Within LAK on r2SCAN geometries, a Ga atom (bonded to 4 O; 3.80 Å from the defect) at an O vacancy holding two H (charge 0; as two H on metals; the missing O was bonded to 2 Ga and 1 Zn; nearest metals Ga at 1.8 Å, Ga at 1.9 Å, Zn at 2.4 Å, Zn at 2.6 Å and Ga at 3.4 Å) in amorphous gallium zinc oxide with an atomic Ga:Zn ratio of 1:1 (remark: such values missed their lab check; a learned potential made the glass; includes a lasting rearrangement of the glass; the sign means little, as η is near 1) is found to have a nuclear quadrupole coupling constant C_Q of ⁷¹Ga of -9.7 MHz.

the abstraction Ti(CH3)Cl3(g) + CH3(g) → Ti(CH2)Cl3(g) + CH4(g) was studied in CCSD(T)//ωB97X-D3(BJ) (remark: the same calculation in ωB97M-V missed its lab check on activation energies; its basis overbinds saddles with such heavy atoms, so the barrier is probably too low), where its activation enthalpy at 298 K relative to the separated reactants on the doublet surface equals 35.7 kJ mol⁻¹.

Ir on Si's site in 3C-SiC (F-43m) (3C polytype, charge 0, spin 1/2, about Cs symmetry, nucleus: Ir with 4 C at 1.99 to 2.00 Å, part of the defect and with the most spin) was studied in PBEsol on HSE06 geometries (remark: probably depends on the cell's size), where its ∫(ρ↑ − ρ↓) dV over the atom's Voronoi cell equals 0.106 electrons.

A Ga atom (bonded to 4 O at 1.80 to 1.86 Å) in amorphous gallium zinc oxide with an atomic Ga:Zn ratio of 2:1 (defect-free, quenched sample 4) was studied in r2SCAN with semicore states (remark: such values missed their lab check; a learned potential made the glass), where its nuclear quadrupole coupling constant C_Q of ⁷¹Ga equals -19.8 MHz.

The band of the Hf-O stretch of OH bonded to Hf (one mode per cell) at the reacting site after the step O-Hf(NEtMe)(OH)2* + H2O → O-Hf(OH)3* + HNEtMe (earlier: Hf(NEtMe)4 binds at O-H and loses NEtMe as HNEtMe, then H2O replaces the grafted group's NEtMe with OH, releasing HNEtMe (twice)) on α-cristobalite SiO2(101) with a single-silanol density of 4.9 nm⁻² (1.6 nm² cell) was studied in DFT (PBEsol) (remark: the product may have lower forms), where its ⟨d⟩ of the stretching bonds equals 1.918 Å.

Within HSE06 on r2SCAN+rVV10 geometries, 2H-stacked MoS2 (P63/mmc) in which zirconium substitutes for 4.17% of the molybdenum atoms (impurity density 7.7×10²⁰ cm⁻³) (bulk layered crystal, periodic array of neutral dopants, at the undoped r2SCAN+rVV10 lattice, no spin-orbit coupling) (remark: not checked against measurements; the valence band edge is ill-defined) is found to have a change in energy with doping of the lowest level arising from valence band edge splitting of -0.643 eV, a spectral weight in the lowest-energy level arising from valence band edge splitting of 16 %, a change in energy with doping of the next-to-lowest level arising from valence band edge splitting of 0.258 eV and a Bloch spectral weight of the second level of the split VBM in order of increasing energy of 81 %.

The band of the Al-O stretch of OH bonded to two Al (the higher in wavenumber of 2 such; 3 modes per cell) at the reacting site after the step O-H* + Hf(MeCp)2Me(OMe) → O-Hf(MeCp)2(OMe)* + CH4 on surface-hydroxylated α-Al2O3(0001) with bridge-bonded OH at an areal density of 15.3 nm⁻² (1.4 nm² cell) was studied in DFT (PBEsol) (remark: not checked against measurements; the product may have lower forms; rough, from few k-points), where its infrared intensity per cell, sum of the two in-plane polarizations equals 1000 km/mol.

Within HSE06 ΔSCF on r2SCAN+rVV10 geometries, a C atom (in C5HF6O2; bonded to 3 F and C; C-F 1.33 to 1.34 Å, C-C 1.54 Å) of reacted hexafluoroacetylacetone (enol) (split into C5HF6O2 (on Hf) and H (on O)) on fluorinated monoclinic HfO2(001), with 7.6 bridging F per nm² (coverage 0.95 per nm²) (remark: its lab check passed, but had no case like this; one of several forms of this termination; the surface is metastable, as it has a lower form; other products may be lower) is found to have a C 1s BE (vs. E_vac of the adsorbate-free surface, one-point calibration to experiment) of 298.32 eV.

An O atom (bonded to 3 In and 1 Zn at 2.05 to 2.24 Å) in amorphous indium gallium zinc oxide with an atomic ratio of In:Ga:Zn = 2:1:3 (defect-free, quenched sample 5) was studied in LAK on r2SCAN geometries (remark: such values missed their lab check; a learned potential made the glass), where its C_Q(¹⁷O) equals -2.01 MHz.

An In atom (bonded to 4 O and 1 H; to 5 O without the defect; 2.02 Å from the defect) at an O vacancy holding one H (charge +1; as H on metal; the missing O was bonded to 4 In; nearest metals In at 2.1 Å, In at 2.1 Å, In at 2.5 Å, In at 2.9 Å and Zn at 3.7 Å) in amorphous indium gallium zinc oxide with an atomic ratio of In:Ga:Zn = 10:1:1 was studied in r2SCAN meta-GGA (remark: such values missed their lab check, which had only other elements; a learned potential made the glass), where its C_Q(¹¹⁵In) equals 397 MHz and its EFG asymmetry parameter η equals 0.24.

An O atom (bonded to 1 In, 1 Ga and 1 Zn; 2.80 Å from the defect) at an O vacancy holding two H (charge +2; as one H on metal and a hydroxyl; the missing O was bonded to 1 In and 2 Ga; nearest metals Ga at 1.9 Å, In at 1.9 Å, Ga at 3.1 Å, Ga at 3.2 Å and Ga at 3.6 Å) in amorphous indium gallium zinc oxide with an atomic ratio of In:Ga:Zn = 2:3:1 was studied in r2SCAN meta-GGA (remark: such values missed their lab check; a learned potential made the glass; includes a lasting rearrangement of the glass), where its C_Q(¹⁷O) equals 5.32 MHz and its EFG asymmetry parameter η equals 0.67.

Within r2SCAN meta-GGA, Mn_Ga in ordered Ga0.875Al0.125As (F-43m) (an ordered alloy, on the 4a site with 4 As neighbours at a mean 2.46 Å) is found to have a Mn–As nearest-neighbour bond length for charge 0 of 2.46 Å, an off-centre displacement of the Mn atom at charge 0 of 0.04 Å, a Mn–As nearest-neighbour bond length for charge -1 of 2.48 Å and an off-centre displacement of the Mn atom at charge -1 of 0.04 Å.

S_O in corundum-type gallium oxide (neutral) was studied in r2SCAN + T-matrix (remark: not checked against measurements), where its first (lowest) phonon-scattering resonance frequency, from phase shifts, whether sharp or broad equals 3.2 THz.

Within PBEsol on HSE06 geometries, Mn_La in hexagonal lanthanum oxide (charge +1, spin 3/2, about Cs symmetry, nucleus: La with 7 O at 2.35 to 2.71 Å, 4.02 Å from the atom with the most spin, mean of 2 alike) (remark: hardly checked against measurements for such a metal; this charge is never the stable one; the isotropic part lacks core polarization) is found to have a ¹³⁹La isotropic hyperfine coupling constant of 9.55 MHz and a b(¹³⁹La) (A∥ = a_iso + 2b) of 1.07 MHz.

Within G0W0@ωB97X-D3(BJ)//ωB97X-D3(BJ), gaseous SiFCl3 (name: trichlorofluorosilane) (remark: not checked against measurements) is found to have an ionization energy of occupied level 9, counted from the highest, degenerate levels grouped of 26.1 eV, an ionization energy of occupied level 10, counted from the highest, degenerate levels grouped of 27.0 eV and an ionization energy of occupied level 11, counted from the highest, degenerate levels grouped of 38.3 eV.

gaseous WCl (name: tungsten monochloride) was studied in binary-encounter-Bethe (BEB) theory on G0W0 levels//ωB97X-D3(BJ) (remark: not checked against measurements), where its σ_ion (total, electron impact, 70 eV) equals 10.6 Å², its σ_ion (total, electron impact, 100 eV) equals 9.91 Å², its σ_ion (total, electron impact, 200 eV) equals 7.52 Å², its σ_ion (total, electron impact, 500 eV) equals 4.28 Å² and its σ_ion (total, electron impact, 1000 eV) equals 2.56 Å².

anatase TiO2(001) with 3.1 HBr per nm² adsorbed on the clean surface (1.28 nm² cell) was studied in r2SCAN+rVV10 (remark: a rebuilt layer, which a real surface needn't reach; the starting surface has a lower form), where its mean net atomic charge (Bader) before modification, surface O that gains 1 added H neighbours equals -1.10 e, its avg. Bader partial charge, surface O carrying 1 added H, after modification equals -1.15 e, its mean d(O–Ti) of intact back bonds, pre-modification, surface O receiving 1 added H equals 1.742 Å and its ⟨d(O–Ti)⟩ of the intact back bonds after modification for surface O bonded to 1 of the added H atoms equals 1.769 Å.

the insertion reaction NiCl2 + SiF2 → Ni(SiClF2)Cl in the gas phase was studied in CCSD(T)//ωB97X-D3(BJ) (remark: the same calculation in ωB97M-V missed its lab check on transition metals' reaction enthalpies; a large T1 diagnostic; the bond is only partly broken in the product), where its enthalpy of reaction at 298 K equals -158.3 kJ mol⁻¹.

B at a vacancy trap on the Ti sublattice of titanium aluminum nitride (TiAlN2) (I41/amd) (B next to 3 N, one Al atom moved from its own site to a site of Ti) was studied in r2SCAN+rVV10 on rescaled r2SCAN geometries (remark: not checked against measurements; the lone vacancy reconstructs, with one Al atom moved from its own site to a site of Ti), where its ZPE-uncorrected E_bind(B_i–vacancy) with attraction taken as positive equals 4.12 eV and its zero-point-corrected vacancy binding energy E_bind of interstitial B (ZPE from r2SCAN, positive when binding is favorable) equals 4.13 eV.

Within r2SCAN with semicore states, a Zn atom (bonded to 5 O at 1.90 to 2.23 Å) in amorphous indium gallium zinc oxide with an atomic ratio of In:Ga:Zn = 2:1:2 (defect-free, quenched sample 6) (remark: such values missed their lab check; a learned potential made the glass) is found to have a QCC C_Q for Zn-67 of 26.8 MHz.

Within RPBE, intergranular nitrogen diffusion along the Σ3(112)[1-10] symmetrical tilt boundary in fcc iridium (remark: the same calculation in r2SCAN missed its lab check) is found to have a substitutional nitrogen energy relative to the most stable nitrogen state there of 0.57 eV and a relative energy of interstitial N, referenced to the most stable N state there of 0.00 eV.

Within r2SCAN meta-GGA, Mn on In's site in zinc-blende InP (F-43m) (net spin 4 μB at charge 0 and 5 μB at charge -1) (remark: depends on the cell's size; such values missed their lab check) is found to have a PL band width W(0 K) for electron capture by the 0 state of 0.11 eV and an emission FWHM at 0 K for hole capture in charge state -1 of 0.09 eV.

Fe_Li in ferroelectric lithium niobate was studied in HSE06 hybrid DFT, where its Fe–O nearest-neighbour bond length for charge 0 equals 2.04 Å, its off-centre displacement of the Fe atom at charge 0 equals 0.12 Å, its Fe–O nearest-neighbour bond length for charge -1 equals 2.06 Å and its off-centre displacement of the Fe atom at charge -1 equals 0.16 Å.

interstitial O near the interface of Al2O3 on cation-terminated In0.5Ga0.5As(001) (0.7 Å into the In0.5Ga0.5As from interface 2, the lower cation-terminated (001) face of In0.5Ga0.5As against Al2O3, bonded to 1 As + 1 In at charge +2, bonded to 1 Al + 1 Ga + 1 In at charge -2) was studied in r2SCAN meta-GGA (remark: one site in one model; includes a wider rearrangement of the stack; the defect moves or rebonds away from this site; not converged with the cell's size; its depth differs with its charge; the same calculation in HSE06 missed its lab check), where its Hubbard U of the defect level, U_eff, with q = 0 as the middle charge state equals 1.12 eV.

In/Rh(110) (single adatom) was studied in DFT (PBEsol), where its minimum adatom–Rh distance at the TS of the lowest-barrier hop equals 2.57 Å, its adatom z coordinate at the saddle point of the easiest hop, with the clean surface's topmost atom at z = 0 equals 1.58 Å, its Bader charge in the transition state (TS) of the easiest hop equals 0.47 e and its unsigned Hirshfeld spin moment of the adatom in the transition state for the easiest hop equals 0.00 Bohr magnetons.

Within PBEsol ΔSCF on r2SCAN+rVV10 geometries, a Zr atom (in C4H13N2OZr; bonded to O and 2 N, and to 2 O of the surface) of the adsorbed product of the step O-Zr(NMe2)3* + H2O → O-Zr(NMe2)2(OH)* + HNMe2 (earlier: Zr(NMe2)4 binds at O-H and loses NMe2 as HNMe2) on a-InGaZnO4 (6.9 OH/nm²) (coverage 0.86 per nm²) (remark: its lab check passed, but had no case like this; one small patch, and a learned potential made the glass; the surface is metastable, as it has a lower form; its calibration, in a metal, may not carry over; the product may have lower forms; less sure for a transition metal in a compound) is found to have a Zr 3d5/2 BE (vs. E_vac of the adsorbate-free surface, one-point calibration to experiment) of 185.55 eV.

Within LDA on r2SCAN+rVV10 geometries, a shorted capacitor of polar (Pca21) Hf0.5Zr0.5O2 (001) between Mo(110) electrodes (8 cation planes thick, ordered alloy, bcc Mo strained to fit the film, abrupt single-domain model, polarization counted from cubic fluorite, with Mg in place of all the outermost cations and 1 O removed for each outermost cation at its top interface, polarized toward the top interface) (remark: not checked against measurements; the film became distorted at an interface) is found to have an n-type Schottky barrier shift at the top interface with respect to the stoichiometric case of 0.77 eV.

An O atom (bonded to 2 In and 1 Ga; 3.91 Å from the defect) at interstitial H (charge +1; as a hydroxyl; nearest metals Ga at 2.2 Å, Ga at 2.4 Å, Ga at 2.5 Å, In at 2.9 Å and Ga at 3.3 Å) in amorphous indium gallium oxide with an atomic In:Ga ratio of 1:2 was studied in LAK on r2SCAN geometries (remark: such values missed their lab check; a learned potential made the glass), where its C_Q(¹⁷O) equals 3.65 MHz.

Within r2SCAN on r2SCAN+rVV10 geometries, a B atom (in B2H6; bonded to 3 H, and to O of the surface) of reacted B2H6 (rearranged) on wurtzite ZnO(10-10) fluorinated to 11.9 F/nm² (coverage 0.75 per nm²) (remark: the surface is metastable, as it has a lower form; other products may be lower) is found to have a ground-state partial charge on B from Bader analysis of 1.98 e, a Bader charge on B in the core-hole state, including the charge of the hole of 0.66 e and an extra electrons in the adsorbate's Bader volumes with the core hole relative to the ground state (overestimate of charge transfer) of 0.56.

the gas-phase dissociative ionization e⁻ + SiCl3(hmds) → SiCl2(hmds) + Cl⁺ + 2 e⁻ (hmds: bis(trimethylsilyl)amido) was studied in ωB97M-V//ωB97X-D3(BJ) (remark: not checked against measurements), where its thermodynamic threshold (T = 0 K) equals 17.74 eV.

N at a vacancy trap on the C sublattice of titanium aluminum carbide (Ti2AlC) (P63/mmc) (N next to 6 Ti) was studied in r2SCAN meta-GGA, where its closest N-Ti contact equals 2.09 Å and its N–vacancy distance (vacancy on the nearest ideal C site) equals 0.00 Å.

Fe_6 cluster on the clean GaN(10-10) surface (lowest form found, unreacted with the surface) was studied in DFT (PBEsol) (remark: the same calculation in r2SCAN+rVV10 missed its lab check; a larger cell may hold a lower, longer shape; rests on an intact structure that is metastable against reacting with the surface; the flat form isn't level), where its E_frag (4 + 2 atoms, fragments adsorbed) equals 1.59 eV.